Simulation summary

unsupported 8-cation-layer Hf0.5Zr0.5O2 (100) slab cleaved from the tetragonal P42/nmc phase, indexed using lattice parameters 3.6, 3.6 and 5.2 Å, alternating planes of hafnium and zirconium, uptake of 3 H2O per 37 Å² cell on each face; LDA on r2SCAN+rVV10 geometries (remark: the same calculation in r2SCAN+rVV10 missed its lab check; the bare film is only metastable; it may have no barrier to the lower form; only metastable); integral adsorption energy per H2O, starting from the uncovered film (negative for exothermic uptake): -1.812 eV
slab model of the orthorhombic Pca21 HfO2 (101) surface (free-standing, 8 cation layers), polar c axis, 1×2 supercell, 3 OH⁻ adsorbed on the positive surface and as many H⁺ on the negative surface per 73 Å² cell; one-shot HSE06 on r2SCAN+rVV10 orbitals and geometries (remark: not checked against measurements; includes the effect of the field from its faces' net charge; the bare film is only metastable); reaction energy relative to the bare film per pair of charges added to the surfaces, with uptake of H2O (negative if favorable): -2.339 eV
unsupported 8-cation-layer ZrO2 (112) slab cleaved from the tetragonal P42/nmc phase, top and bottom surfaces each with 3 O swapped for as many NH per 37 Å², Miller indices of the 3.6 × 3.6 × 5.2 Å cell; r2SCAN+rVV10 (remark: not checked against measurements; the bare film is only metastable); reaction energy ΔE per replacement of O with NH on the pristine film, consuming NH3 and releasing H2O (negative if favourable): 0.893 eV